Calculated properties

| Formula | Space group | Case | Functional | Remark | Result |
|---|---|---|---|---|---|
| O2 adsorbed on fluorinated α-Al2O3(0001), with 15.3 bridging F per nm² | - | coverage 0.73 per nm², intact | r²SCAN+rVV10 | not checked against measurements | ΔE_ads (negative means binding) -0.11 eV |
| atomic N adsorbed on Si-terminated C49-TiSi2(021) (axes a < c < b) | - | - | optB88-vdW//rev-vdW-DF2 | the same calculation in rev-vdW-DF2 missed its lab check | ΔE_f [NH3(g)/H2(g) reference] -0.62 eV |
| CH3NCH2/Mo(111) | - | - | rev-vdW-DF2 | - | minimum adsorbate–surface C–Mo distance 2.32 angstrom; minimum adsorbate–surface N–Mo distance 2.15 angstrom; max. C-H bond length (adsorbate) 1.12 angstrom; max. C-N bond length (adsorbate) 1.46 angstrom |
| CH2CC* + O* -> CHCC* + OH* on Co (0001) | - | - | rev-vdW-DF2 | this method missed its lab check | E_TS − E_IS, with the reactants adsorbed separately as the initial state 1.28 eV |
| RuSi | Pm-3m | randomly placed interstitial O atoms, 6.1 per 100 lattice sites | GGA-PBEsol | - | rms displacement u_rms of atoms from their lattice sites 0.24 angstrom; largest principal strain against the perfect crystal at equal volume (in any cell, uncertain by up to 2 points) 2.4 %; average number of Si neighbors per interstitial atom 2; average number of Ru neighbors per interstitial atom 2.1 |
| the reaction NiCl* → Ni* + Cl* on Al/Ni-terminated NiAl(110) precovered with 6.4 CH per nm² | - | 0.94 nm² cell | r²SCAN+rVV10//rev-vdW-DF2 | the same calculation in rev-vdW-DF2 missed its lab check on clean surfaces' barriers; the layer rearranges into a lower form than its reference; the surface itself rearranges; the layer has a lower arrangement that the search missed; counts from the reactant's rearranged layer | E_a of the reverse step, with the products adsorbed apart as the reference 0.37 eV |
| amorphous In-Ga-Zn oxide (In:Ga:Zn = 2:1:1) | - | In atom (bonded to 6 O at 2.11 to 2.39 Å), defect-free, quenched sample 4 | r²SCAN | such values missed their lab check, which had only other elements; a learned potential made the glass; the sign means little, as η is near 1 | ¹¹⁵In NQCC (C_Q) -163 MHz; quadrupole asymmetry parameter η 0.94 |
| monoclinic hafnium oxide | P2_1/c, No. 14 | manganese-on-hafnium substitution (MnHf), charge -1, spin 2, about C1 symmetry, nucleus: O with 3 Hf at 2.06 to 2.11 Å, 2.72 Å from the atom with the most spin | DD-PBE0 on HSE06 geometries | - | ¹⁷O hyperfine coupling (A_xx + A_yy + A_zz)/3 -2.19 MHz; electron–nuclear dipolar coupling constant T for ¹⁷O (A∥ = A_iso + 2T) -1.03 MHz; oxygen-17 quadrupole coupling constant (QCC) 2.02 MHz; net spin within the atom's Voronoi cell 0.016 electrons |
| clean Mo(110) compared with amorphous SiO2 with an OH density of 4.1 nm⁻² | - | initial uptake of tricarbonyl(cycloheptatriene)molybdenum after the inhibitor butanal (100 Pa; a layer with a one-molecule gap in each cell wherever it stays), precursor at 10 Pa | transition-state theory on optB88-vdW//r²SCAN+rVV10 (no better than guessing on published processes) | r2SCAN+rVV10 missed its lab check on sticking probabilities; first steps on ideal surfaces, not a film's selectivity; one patch of a glass that a learned potential made; the limits are for a further step that takes 1 s or no time; the slab has a lower form; this approach missed its lab check on selectivity; uptake on Mo(110) is rough; uptake on SiO2 may be too low | lower limit of log_10[R_uptake(Mo(110))/R_uptake(SiO2)] at 150 °C -33.7; lower limit of log_10[R_uptake(Mo(110))/R_uptake(SiO2)] at 250 °C -26.0; lower limit of log_10[R_uptake(Mo(110))/R_uptake(SiO2)] at 350 °C -22.3; upper limit of the log10 uptake-rate ratio Mo(110)/SiO2 at 150 °C -29.9; upper limit of the log10 uptake-rate ratio Mo(110)/SiO2 at 250 °C -22.4; upper limit of the log10 uptake-rate ratio Mo(110)/SiO2 at 350 °C -17.2 |
| the reaction SiH3* → SiH2* + H* on Ir(111) | - | - | harmonic transition-state theory on rev-vdW-DF2 | this method missed its lab check on barriers; no saddle was found on the path | log10(k_1/s⁻¹), forward step, T = 200 °C 13.0; log10(k_1/s⁻¹), forward step, T = 300 °C 13.1; log10(k_1/s⁻¹), forward step, T = 400 °C 13.1; log10 of the reverse rate constant in s⁻¹ at 300 °C, per site at unit coverages 4.4 |
| Ir_4/SiO2(101) (α-cristobalite, 4.9 NH2 nm⁻²) | - | lowest form found, unreacted with the surface | HSE06+D3(BJ)//r²SCAN+rVV10 | the same calculation in r2SCAN+rVV10 missed its lab check; may include a change of the surface itself; rests on an intact structure that is metastable against reacting with the surface; the surface is metastable, as it has a lower form | E_b/n relative to isolated adatoms (positive = attractive) 0.83 eV; mean adsorption energy per atom relative to free atoms (positive = exothermic) 3.71 eV; dissociation energy into adsorbed 2-atom and 2-atom clusters 2.65 eV |
| gaseous GaH(NEtMe) | - | name: (ethylmethylamido)hydridogallium | binary-encounter-Bethe (BEB) theory on Hartree-Fock orbitals with an ωB97M-V threshold | not checked against measurements | Maxwellian electron-impact ionization rate coefficient at T_e = 2 eV 6.2e-16 m³/s; Maxwellian electron-impact ionization rate coefficient at T_e = 3 eV 3.8e-15 m³/s; Maxwellian electron-impact ionization rate coefficient at T_e = 5 eV 2.1e-14 m³/s; Maxwellian electron-impact ionization rate coefficient at T_e = 10 eV 9.9e-14 m³/s |
| gas-phase dissociative electron attachment e⁻ + MeCpH → MeCp + H⁻ | - | parent molecule: 1-methylcyclopentadiene | B2GP-PLYP-D3(BJ)//ωB97X-D3(BJ) | not checked against measurements | thermodynamic threshold (T = 0 K) 2.84 eV |
| 5-layer stack of WS2 in AbA CaC AbA BaB AbA stacking | - | sites lettered from the bottom, anions in capitals | LDA | not checked against measurements | mean electrostatic potential at the atomic positions in layer 2 referenced to that in layer 1 (bottom layer counted first) 90.5 mV; mean electrostatic potential at the atomic positions in layer 3 referenced to that in layer 2 (bottom layer counted first) -78.5 mV; mean electrostatic potential at the atomic positions in layer 4 referenced to that in layer 3 (bottom layer counted first) -1.1 mV; mean electrostatic potential at the atomic positions in layer 5 referenced to that in layer 4 (bottom layer counted first) -11.8 mV |
| (0001)-oriented β-Si3N4 with surface concentrations of 6.0 × 10¹⁴ NH2/cm² and 6.0 × 10¹⁴ NH/cm² | - | I atom (no bond to the surface; accepting 3 H bonds from N) of reacted HI (split into I (with no bond to the surface) and H (on N)), coverage 0.67 per nm² | PBEsol ΔSCF on r²SCAN+rVV10 geometries | its lab check passed, but had no case like this; other products may be lower | E_B(I 3d5/2) (adsorbate-free surface E_vac = 0, calibrated to one experimental line) 621.93 eV |
| amorphous In-Ga-Zn oxide (In:Ga:Zn = 3:1:2) | - | Zn atom (bonded to 4 O at 1.92 to 2.00 Å), defect-free, quenched sample 2 | r²SCAN with semicore states | such values missed their lab check; a learned potential made the glass | C_Q (e²qQ/h) of ⁶⁷Zn 10.3 MHz |
| gaseous CHClBr2 | - | name: dibromochloromethane | B2GP-PLYP-D3(BJ)//ωB97X-D3(BJ) | not checked against measurements | first adiabatic ionization energy (cation relaxes to a rearranged structure) 10.11 eV; adiabatic electron affinity (AEA) with the anion as a loose complex of fragments 1.27 eV; VDE (anion optimizes to a loose complex of fragments) 3.79 eV |
| HF_ads → F_ads + H_ads on IrAl(110), Al/Ir-terminated | - | - | rev-vdW-DF2 | not checked against measurements | reaction energy with each species adsorbed separately -0.98 eV |
| gaseous GeFCl2 | - | name: dichlorofluorogermyl radical | ωB97M-V//ωB97X-D3(BJ) | - | Cl 3p contribution to the orbital from which the electron is removed in vertical ionisation 36 %; Ge 4s contribution to the orbital from which the electron is removed in vertical ionisation 28 %; Ge 4p contribution to the orbital from which the electron is removed in vertical ionisation 24 %; F 2p contribution to the orbital from which the electron is removed in vertical ionisation 8 %; fraction of the vertically ionized orbital outside the occupied free-atom shells 4 %; RMS radius of the orbital vacated by vertical ionization 1.9 angstrom |
| Al(C2H5)2Cp adsorbed on Al/Rh-terminated RhAl(110) | - | - | r²SCAN+rVV10//rev-vdW-DF2 | the same calculation in rev-vdW-DF2 missed its lab check on binding energies | adsorption Gibbs free energy ΔG_ads(T, p) at T = 200 °C and p = 10 Pa, harmonic approximation -1.40 eV; adsorption Gibbs free energy ΔG_ads(T, p) at T = 300 °C and p = 10 Pa, harmonic approximation -1.06 eV; adsorption Gibbs free energy ΔG_ads(T, p) at T = 400 °C and p = 10 Pa, harmonic approximation -0.72 eV |
| a free-standing (110) film of 7 cation layers cut from tetragonal (P42/nmc) ZrO2 | - | indexed on a 3.6 × 3.6 × 5.2 Å cell, bare | one-shot HSE06 on r²SCAN+rVV10 orbitals and geometries | not checked against measurements | E(parent bulk) − E(monoclinic P21/c bulk) 96.6 meV per cation |
| [MoO3(H3SiO4)]⁻ in aqueous solution | - | tetrahedral, singlet, ligand bound by 1 O, protonated at O ×3; ligand, in any protonation state: silicate | ωB97M-V/SMD//B3LYP-D4 with no outer waters | - | E(HOMO) -10.420 eV; LUMO energy (may be a diffuse state) 0.610 eV; ΔG_solv (implicit solvent) -309.1 kJ mol⁻¹; dipole moment relative to the centre of mass 10.40 D |
| Al3Sc | Pm-3m | Sb on Al's site | RPBE + defect scattering theory | not checked against measurements | residual resistivity per atomic percent in the dilute limit 3.18 μΩ cm per at.% |
| (2×1) Si(100) with one chlorine atom chemisorbed on each atom of the surface dimers | - | etch step (*Ge)(*Si)(*SiCl)SiCl + HCl(g) → (*Ge)(*SiCl)SiCl2 + *SiH (HCl breaking the Si-Si back bond; Ge in place of one of the site's Si neighbours), 1.18 nm² cell | r²SCAN+rVV10 | - | Δμ_⊥ per cell (initial surface → TS, outward positive) -0.05 e Å; charge q on the reacting Cl at the TS geometry by Hirshfeld partitioning -0.15 e; charge q on the reacting H at the TS geometry by Hirshfeld partitioning -0.04 e; Δμ_⊥ per cell (initial surface → adsorbed products, outward positive) 0.00 e Å |
| loss of one CH3CH(CH2)CH3 ligand from Al(CH3CH(CH2)CH3)2Cl* to form Al(CH3CH(CH2)CH3)Cl* and CH3CH(CH2)CH3* on aluminum-terminated Al3Ti(110) | - | - | optB88-vdW//rev-vdW-DF2 | the same calculation in rev-vdW-DF2 missed its lab check; the saddle has no imaginary mode on a rigid slab | E_TS − E_IS, with the adsorbed reactant as initial state 0.14 eV; transition-state energy referenced to the vapour-phase reactant -1.35 eV |
| bixbyite indium oxide | Ia-3, No. 206 | nitrogen-on-oxygen substitution next to a nitrogen-on-oxygen substitution (NO–NO), in its lowest form at each charge | HSE | not checked against measurements | charge-state transition level (+2/+1) referenced to the VBM 2.51 eV; pressure coefficient of the (+2/+1) charge transition level with respect to the valence band edge -23 meV/GPa; d[E_C − ε(+2/+1)]/dP 60 meV/GPa |
| amorphous Al2O3 film on amorphous SiO2 | - | interstitial H (charge -1; 0.5 Å into the amorphous Al2O3 from the interface; nearest its centre are H at 0.0 Å, Al at 1.6 Å and Al at 2.3 Å) in a stack | PBEsol on HSE06 geometries | atoms' shifts narrowly missed their lab check; one small model of the interface; includes a wider rearrangement of the stack | change in O 1s binding energy on introducing the defect (initial-state model, single atom, higher in value of 2 kinds of site 2.5 Å from the defect centre) 0.33 eV; defect-induced initial-state O 1s binding-energy shift for one atom 2.6 Å from the defect center (lower-valued of 2 site types at that distance) -0.46 eV; change in O 1s binding energy on introducing the defect (initial-state model, single atom, higher in value of 2 kinds of site 2.6 Å from the defect centre) -0.21 eV; Si 2p ΔBE due to the defect (initial state, single atom, r = 2.6 Å from the defect centre) -0.05 eV; O 1s ΔBE due to the defect (initial state, single atom, r = 2.7 Å from the defect centre) -0.40 eV; Al 2p ΔBE due to the defect (initial state, single atom, r = 2.8 Å from the defect centre) -0.58 eV |
| (111)/[1-10] symmetric tilt GB of rutile TiO2 | - | - | HSE | not checked against measurements; may depend on the cell's size | separation work 1.62 J m⁻² |
| interstitial O at the Σ5 (310)[001] symmetric tilt grain boundary in fluorite NiSi2 | - | most stable interstitial site, one solute atom per 0.92 nm² | r²SCAN | not checked against measurements | segregation energy referenced to an interstitial site in bulk NiSi2 (negative values favor segregation) -1.72 eV |
| clean (111) surface of copper | - | tricarbonyl(2,3-dimethylbutadiene)ruthenium adsorbed on a full inhibitor layer of acetylacetone (enol) (bound by Hacac → C5H7O2* + ½ H2; 2.7 per nm²), 1.48 nm² cell, gas at 10 Pa | transition-state theory on rev-vdW-DF2//r²SCAN+rVV10 | not checked against measurements; the inhibitors move aside, over an unknown barrier; with estimated vibrations | base-10 logarithm of the equilibrium fractional coverage of the intact adsorbate at 250 °C, without reactions -11.0 |
| reaction RuO(PhEt)* → RuO* + PhEt* on Ru(10-11) | - | PhEt: ethylbenzene | r²SCAN+rVV10//rev-vdW-DF2 | this method puts whole depositions too far uphill | reaction energy with each species adsorbed separately -0.33 eV |
| a shorted capacitor of polar (Pca21) Hf0.5Zr0.5O2 (001) between Si-ended CoSi2(001) electrodes | - | 16 cation planes thick, ordered alloy, fluorite-type CoSi2 strained to fit the film, abrupt single-domain model, polarization counted from cubic fluorite | r²SCAN+rVV10 | not checked against measurements; the electrode is strained by up to 5.1% | out-of-plane polarization change ΔP_z from cubic fluorite to the film-center structure at zero field 55.0 μC/cm²; D at the film center 55.0 μC/cm²; out-of-plane strain at the film center relative to bulk with the same in-plane lattice parameters 0.0 % |